DFT results

formula & space group & system & method & ε∞ (AMSET input) \\
\hline
KAlSb₄ & Pnma, no. 62 & - & perturbation theory (r²SCAN) & 10.8 \\
Na₂ZnSiO₄ & Pc, no. 7 & temperature: 600, bands: hse06, carriers: electrons, doping: 19 & perturbation theory (r²SCAN) & 2.6 \\